First-principles data

r2SCAN+U predicts that MnCr₂O₈ [Pnnm] has a V/N of 13.4 Å3/atom.
r2SCAN predicts that LaPtIn4 [Pmma] has a net magnetization of 0.00 μB per atom.
r2SCAN gives L21 Ni₂MnGe a density ρ of 8.48 g/cm³, a formation energy ΔEcp relative to the most competing phases of 18 meV per atom, a cohesive energy Ec of 4.39 eV per atom and a total DOS at the Fermi energy of 0.52 per eV per atom.
r2SCAN predicts that LiAl(CN₂)₂ [Pbcn] has a formation energy of -0.65 eV per atom.